Simulation summary

monoclinic ZrO2 in P21/c
functional: r2SCAN
cohesive energy: 7.53 eV per atom
experimental value: cohesive energy = 7.63 eV per atom (monoclinic, atomization enthalpy at 298 K, thermochemical cycle)

ZrAu2 in I4/mmm
functional: r²SCAN+rVV10
cohesive energy: 5.18 eV per atom

Ag5SbS4 in Cmc21
functional: r²SCAN+rVV10
cohesive energy: 3.27 eV per atom

NaCl-type lithium bromide
functional: r²SCAN+rVV10
cohesive energy: 3.29 eV per atom
experimental value: cohesive energy = 3.23 eV per atom (NaCl type)

K2Hg3Sn2S8 in Aea2
functional: r2SCAN
cohesive energy: 2.87 eV per atom

ferroelectric tin thiohypodiphosphate
functional: r2SCAN
cohesive energy: 3.50 eV per atom

α-niobium dioxide
functional: r2SCAN
cohesive energy: 6.81 eV per atom
experimental value: cohesive energy = 6.9272 eV per atom (tetragonal, 0 K)

perovskite KZnF3 in Pm-3m
functional: r2SCAN
cohesive energy: 3.81 eV per atom

spinel sodium tungstate, on the r2SCAN structure
functional: AFQMC
cohesive energy: 5.43 eV per atom

lithium nitride in P6/mmm, on the r2SCAN structure
functional: AFQMC
cohesive energy: 2.88 eV per atom

aluminum oxychloride in Pmmn, on the r2SCAN+rVV10 structure
functional: diffusion Monte Carlo
cohesive energy: 5.21 eV per atom

cementite-type Pd3Si
functional: r2SCAN
cohesive energy: 4.85 eV per atom